DFT results

CsLiMgTe2 (I-4m2) | QSGW | theoretical bandgap 4.2 eV